DFT results

When SiO2(0001) (α-quartz, initially bare, Si-O-Si terminated) after O → 2 Cl substitution at 0.7 sites/nm² (periodic surface cell, 1.44 nm² in area) is calculated with r2SCAN+rVV10, the vacuum-referenced VBM of the slab's upper half is -8.27 eV and the lowest unoccupied eigenvalue of the upper half of the slab, aligned to the vacuum level is -1.54 eV.